crystal	space group	case	method	remark	me* [m0]
triclinic KNaGa2O4	P1	-	WC	-	0.30
tetragonal GeSi5N8	I-4	(001) in-plane biaxial strain of +1.6%, no out-of-plane cell relaxation	DFT-PBEsol	-	0.66
Sc2InN3	C2/m	-	DFT (LDA)	-	0.40
ZnSnO3	R32	at 5 GPa	DFT-PBE	-	0.17
In3GaSe3S	-	two-dimensional crystal, under an in-plane biaxial strain of -0.75%	DFT-r2SCAN	-	0.21
trigonal Mg6S4TeSe	P3	(0001)-plane biaxial strain: -3.6%	DFT-PBEsol	-	0.23
SnSi7C8	R3m	-	GFN1-xTB (tight binding)	-	0.83
MgSnBr6	-	two-dimensional crystal	PBE+D3(BJ)	doubtful	1.73